Simulation summary

With r2SCAN, we obtain for Ir2PtNiSi4 [Amm2] a volume per atom of 13.3 Å³ per atom.

With rev-vdW-DF2, we obtain for SSeSi [P2] (with the lattice vectors of GeSSe) (remark: doubtful: it relaxed to a cell whose proportions differ from the given one's by over 8%) a Voigt–Reuss–Hill shear modulus of 16.32 GPa, a polycrystalline Young's modulus (Hill) of 39.59 GPa and a Poisson's ratio ν_H in the Hill approximation of 0.213.

With HSE06, we obtain for Mo₃Se₈V [Pmm2] (remark: doubtful: it includes the strain energy of another functional's geometry) a formation enthalpy of -0.73 eV/atom.

Calculations on MnPSrZn [P4/nmm] with HSE06 yield a net magnetization of 1.16 μB per atom.

Calculations on In2Sb7 [P-31m] with MACE-MPA-0 (machine-learned potential) yield a softest optical mode frequency at q = 0 (negative if unstable) of -25.37 cm⁻¹.

Calculations on Ag₂AlHgSc₄ [R3̄m] with HSE06 (remark: doubtful: differences from other cells or methods may come from unequal k-meshes, smearings or other settings) yield a C44 of 32.90 GPa.

With r2SCAN, we obtain for BiCo₂GaNb₂ [I4̄2d] a C33 of 292.2 GPa, a C44 of 72.63 GPa, a Poisson's ratio ν_H in the Hill approximation of 0.283, a longitudinal wave speed c_L in a polycrystal of 5.364 km s⁻¹, a transverse acoustic velocity v_T in polycrystalline form of 2.953 km s⁻¹ and a θ_D from elastic constants of 381.6 K.

Calculations on Al₈Cu₃Ir [Pm3̄m] with HSE06 yield a compression modulus of 105 GPa.